Simulation summary

When Ta4NiIr7 in C2/m is calculated with r2SCAN meta-GGA, the avg. distance from Ir to its 12 NNs is 2.765 angstrom and the avg. distance from Ni to its 12 NNs is 2.727 angstrom.
When Ta4Ni5Ir3 in C2/m is calculated with r2SCAN meta-GGA, the avg. distance from Ir to its 12 NNs is 2.678 angstrom and the avg. distance from Ni to its 12 NNs is 2.698 angstrom.